Calculated properties

PBE+D3(BJ) predicts that SnSSe in P2_1/m has a minimum distance from Sn to its nearest neighbors of 2.592 Å and a d_max from Sn to its first coordination shell of 2.719 Å.